Simulation summary

Task: estimate the r2SCAN+rVV10 result for the 10-cation-layer free-standing (11-20) slab of hexagonal wurtzite AlN (P63mc) (HCl uptake: 1 per 27 Å² per face) (remark: not checked against measurements; sensitive to the arrangement of H; the k-mesh can miss a band edge).
Answer: electron affinity (from the bulk band edge, mean of both faces) 2.79 eV

Q: What does r2SCAN-D4/SMD//B3LYP-D4 give for H3PO4(aq) + Si(OH)2(SiH3)2(aq) → Si(OH)2(SiH3)(OP(O)(OH)2)(aq) + SiH4(aq) (in pure water, 1 M undissociated molecules, continuum solvation only) (remark: checked against only a few measurements)?
A: The Gibbs energy of reaction at 25 °C is -116.9 kJ/mol.

Task: estimate the DD-PBE0 result for the Cl-for-O substitution in amorphous In-Zn oxide with 5 In to every 1 Zn (O site originally coordinated by Zn (1.93 Å) and two In (2.10 and 2.14 Å)) (remark: a learned potential made the glass; not checked against measurements; one site in one model).
Answer: reaction energy of filling the O vacancy (negative if favourable) (from ½Cl2, charge 0 when empty and +1 when filled, Fermi level at the conduction band minimum) -2.58 eV and reaction energy of filling the O vacancy (negative if favourable) (from ½Cl2, charge +2 when empty and +1 when filled, Fermi level at the conduction band minimum) -1.69 eV

Task: estimate the rev-vdW-DF2 result for Mo(PF)F* on Mo(110).
Answer: shortest bond from adsorbate Mo to surface Mo 2.40 Å, shortest bond from adsorbate F to surface Mo 2.24 Å, shortest bond from adsorbate P to surface Mo 2.42 Å, Mo-F bond length within the adsorbate 2.03 Å, Mo-P bond length within the adsorbate 2.48 Å and F-P bond length within the adsorbate 1.64 Å

Task: estimate the optB88-vdW//r2SCAN+rVV10 result for BCl3 adsorbed on H–Si(110) (every top-layer Si singly H-terminated) (cell footprint 1.25 nm²) (remark: not checked against measurements).
Answer: molecular adsorption energy (negative if bound) -0.39 eV

Q: What does r2SCAN + transition-state theory with a kT/h prefactor give for host Hf-O bond close to the interface of an amorphous HfO2 film on amorphous In3GaZn2O8 (1.7 Å into the amorphous HfO2 from interface 1, total charge 0, reaction: among the atoms of Hf-O + H2, a step that breaks Zn-O and H-H and forms In-H, Zn-O and O-H) (remark: one path at one site in one model; a more direct path may be much lower; not checked against measurements)?
A: The log10 of the zero-point-corrected forward rate per second (at 125 °C) is 8.8, the log10 of the zero-point-corrected forward rate per second (at 400 °C) is 10.7, the log10 of the zero-point-corrected reverse rate per second (at 125 °C) is 8.1 and the log10 of the zero-point-corrected reverse rate per second (at 400 °C) is 10.3.

Task: estimate the DFT-LDA result for Hf0.5Zr0.5O2 + 6.25 at.% Dy (cation basis), orthorhombic Pbca, antipolar, with 1.56% of O sites empty to balance the dopant charge (zero external stress, random alloy modelled by one Hf15Zr15Dy2O63 SQS) (remark: not checked against measurements).
Answer: shortest edge of the pseudocubic cell 4.985 Å, middle edge of the pseudocubic cell 5.044 Å and longest edge of the pseudocubic cell 5.206 Å

Q: What does harmonic transition-state theory on optB88-vdW//rev-vdW-DF2 give for the reaction C2H2* → 2 CH* on Si-terminated C49-TiSi2(021) (axes a < c < b) (remark: the same calculation in rev-vdW-DF2 missed its lab check on barriers)?
A: The log10 of the forward rate constant in s⁻¹ (200 °C) is 5.9, the log10 of the forward rate constant in s⁻¹ (300 °C) is 7.2, the log10 of the forward rate constant in s⁻¹ (400 °C) is 8.1, the log10 of the backward rate constant in s⁻¹ (300 °C, per site at unit coverages) is -0.5 and the log10 of the reaction probability per collision from the gas (300 °C) is 0.0.

Task: estimate the HISS result for the N-Si pair (N(Ge)–Si(Ge)) in Ge-I (total magnetic moment 1 μB for q = 0 and 0 μB for q = -1) (remark: such values missed their lab check).
Answer: emission width at 0 K (electron capture at charge 0) 0.14 eV

Task: estimate the rev-vdW-DF2//r2SCAN+rVV10 result for the reaction 1/2 H2(g) → H(surface) on initially clean W(110) after adsorption of 3.5 H atoms per nm² (simulation cell with a 0.85 nm² cross-section parallel to the surface) (remark: r2SCAN+rVV10 missed its lab check).
Answer: mean reaction energy (from zero up to this coverage) -0.74 eV and mean reaction energy (from 1.2 per nm² up to this coverage) -0.75 eV

Task: estimate the r²SCAN result for an O atom (bonded to 3 Ga; 2.76 Å from the defect) at an O vacancy holding two H (charge +2; as one H on metal and a hydroxyl; the missing O was bonded to 4 Ga; nearest metals Ga at 1.8 Å, Ga at 2.1 Å, Ga at 2.2 Å, Ga at 2.4 Å and Ga at 3.3 Å) in amorphous Ga2O3 (remark: not checked against measurements; a learned potential made the glass; without the cell's charged background, about 0.2 eV higher per unit of positive charge; with the core hole its sign may differ).
Answer: initial-state O 1s binding-energy shift (relative to its element's mean in the defect-free film) 0.52 eV and initial-state O 1s binding-energy shift (relative to the same atom without the defect) 0.44 eV

Task: estimate the GGA-PBEsol result for wz-Al0.75Sc0.25N with a cation-site B concentration of 8.33% ((0001) thin film, in-plane biaxial strain +1%, one Al32Sc12B4N48 quasirandom supercell, homogeneous ferroelectric switching along the path through the planar h-BN-like configuration) (remark: not checked against measurements).
Answer: switching barrier 138.0 meV per formula unit and energy of the reversed state relative to the start, with the dopants left in place 6.8 meV per formula unit

Q: What does scalar-relativistic r2SCAN give for the Mn–Ru pair (neutral atoms, isolated) (most stable electronic state found within the spin-unrestricted approach)?
A: The expectation value of S² (0.6 Å apart) is 3.91, the expectation value of S² (0.7 Å apart) is 3.79, the expectation value of S² (0.8 Å apart) is 3.82, the expectation value of S² (0.9 Å apart) is 3.77, the expectation value of S² (1 Å apart) is 3.79 and the expectation value of S² (1.1 Å apart) is 3.86.

Task: estimate the B2GP-PLYP-D3(BJ)//ωB97X-D3(BJ) result for gaseous TaH3⁻ (quartet, anion of: tantalum trihydride) (remark: the doublet is spin-contaminated, so the true gap may differ much).
Answer: electronic energy of the doublet relative to the quartet 0.38 eV

Task: estimate the r²SCAN result for β-Ga2O3:Tl (C2/m) with [Tl] = 3.2×10²¹ cm⁻³ (8.33% of the Ga sites) (neutral dopants periodically arranged on C_s sites with 6-fold oxygen coordination, undoped lattice constants from r2SCAN, SOC omitted) (remark: not checked against measurements).
Answer: number of free carriers per dopant in the host's bands 0.00

Q: What does r2SCAN+rVV10 give for the reaction O-Hf(NMe2)3* + O → O-Hf(NMe2)2(NMeCH2)* + OH (hydrogen abstraction by a radical; following O-H* + Hf(NMe2)4 → O-Hf(NMe2)3* + HNMe2; the grafted Hf is bonded to two O of the surface) on hydroxylated monoclinic HfO2(-111), with 2.3 terminal OH and 2.3 bridging OH per nm² (1.31 nm² cell) (remark: not checked against measurements)?
A: The reaction energy (from the separated reactants to the separated products) is -0.80 eV and the reaction energy (from the separated reactants to the separated products, at the best site found) is -0.89 eV.

Q: What does r2SCAN-D4//ωB97X-D3(BJ) give for the protonolysis reaction SiH2Cl2(g) + HI(g) → SiHCl2I(g) + H2(g)?
A: The reaction enthalpy at 298 K is -67.7 kJ/mol.

Q: What does HSE give for ruthenium adatom on a free-standing trigonal-prismatic (2H) WS2 monolayer (remark: such sites, shapes and spins missed their lab check)?
A: The height of the Ru atom above the sheet's outer atomic plane (charge 0) is 1.23 Å, the Bader charge of the Ru atom (charge 0) is 0.32 e, the net spin moment (charge -1) is 1 μB, the distance from the Ru atom to its nearest neighbour, S (charge -1) is 2.19 Å, the height of the Ru atom above the sheet's outer atomic plane (charge -1) is 1.13 Å and the Bader charge of the Ru atom (charge -1) is 0.17 e.

Q: What does PBE0-D3(BJ)//ωB97X-D3(BJ) give for the gas-phase dissociative ionization e⁻ + Ph → C6H4 (SMILES c1ccccc#1) + H⁺ + 2 e⁻ (parent molecule: phenyl radical) (remark: not checked against measurements)?
A: The thermochemical threshold energy at 0 K is 17.41 eV.

Task: estimate the r2SCAN on HSE06 geometries result for interstitial H next to interstitial H in 4H-SiC (space group P63mc) (4H polytype, charge -1, spin 1/2, about C1 symmetry, nucleus: C with 4 Si at 1.86 to 1.90 Å and 1 H at 2.00 Å, 2.0 Å from the atom with the most spin) (remark: this charge is never the stable one; in a test radical the isotropic part was over 25% off the all-electron value).
Answer: isotropic ¹³C hyperfine coupling a 26.9 MHz and axial ¹³C hyperfine coupling b (A∥ = a + 2b) 6.61 MHz

Task: estimate the PBEsol on HSE06 geometries result for Zr incorporated on the Al sublattice in corundum (Al2O3) (charge 0, spin 1/2, about C1 symmetry, nucleus: Al with 6 O at 1.84 to 1.97 Å, 3.57 Å from the atom with the most spin).
Answer: net spin on the atom (in its Voronoi cell) 0.001 electrons

Q: What does r²SCAN give for rhenium on a zirconium site at an I2-type (0001) stacking fault in Zr (space group P63/mmc)?
A: The distance from Re to its nearest atom (on the site nearest the fault plane) is 2.901 Å, the distance from Re to its nearest atom (far from the fault) is 2.791 Å and the relaxation volume (far from the fault) is -9.8 Å³.

Q: What does RPBE//PBE0-D3(BJ) give for the gas-phase reaction Al(N(CH3)2)(C2H5)2 → AlH(N(CH3)2)(C2H5) + C2H4 (remark: the same calculation in ωB97M-V missed its lab check)?
A: The reaction enthalpy at 298 K is 90.6 kJ/mol.

Task: estimate the HSE result for Ca-Hf co-doped wurtzite Al0.75Sc0.25N with 2.08% Ca and 2.08% Hf on the cation sites (zero pressure, one Al34Sc12HfCaN48 SQS, single-domain state) (remark: not checked against measurements).
Answer: elastic constant C11 319 GPa, elastic constant C12 145 GPa, elastic constant C13 129 GPa, elastic constant C33 240 GPa and elastic constant C44 102 GPa